DFT results

* L21 MnFe2Si: PBEsol+DMFT highest long-lived on-site d-electron moment in the paramagnetic (PM) phase 2.664 μ_B, largest instantaneous d-shell moment m_inst 3.010 μ_B
* Y2Co12P7 (No. 174), Sc on the Y site (15-fold site), substitution level 1/4: r2SCAN+rVV10 average DOS within approximately ±0.4 eV of the Fermi level 0.434 states/eV per atom, spin polarization P close to the Fermi level 11.41 %, max. atomic spin moment ms 1.443 μ_B
* VMoP2 (10-10) (No. 164), 10.9 Å slab: MS1 calculated VBM–CBM gap 0.00 eV
* Sc5Ag4Al (110) (No. 123), 4.8 Å slab: DFT-LDA average DOS within approximately ±0.2 eV of the Fermi level 1.382 states/eV per atom
* MnPd6Ni (No. 123), Ag on the Pd site (next to 2 Mn, 2 Ni and 8 Pd), substitution level 1/24: r²SCAN (remark: doubtful: the cells may be in different spin or electronic states, so their differences needn't come from the stated change) volume change per atom 0.767 %
* LiRhSe2 (10-10) (No. 164), 13.0 Å slab: MS2 ionization energy 5.53 eV
* Cu2ZnSiS4 (Pmn21), Pt substituting for Zn, 1 in 4: r2SCAN+rVV10 substitution energy 2.65 eV
* Li3Tl (No. 225), Sn on the Tl site, substitution level 1/8: r²SCAN average DOS within approximately ±0.4 eV of the Fermi level 0.361 states/eV per atom
* Ba2CaPd3Bi4 (No. 115), neutral missing Pd atom (5-fold site), supercell of 30 atoms: HISS average DOS within approximately ±0.4 eV of the Fermi level 0.420 states/eV per atom
* ordered Rb2Se0.5Te0.5 (No. 166): r²SCAN lattice constant a 5.874 Å, c-axis length 28.77 Å
* FePt3Ni4 (010) (No. 71), 7.5 Å slab: GGA-PBEsol average DOS within approximately ±0.2 eV of the Fermi level 1.340 states/eV per atom, spin polarization P close to the Fermi level -52.26 %, max. atomic spin moment ms 3.232 μ_B
* B2S2O9, neutral O vacancy (site 5 of 5) in a sheet, 52-atom cell: r²SCAN (remark: doubtful) ionization energy 9.13 eV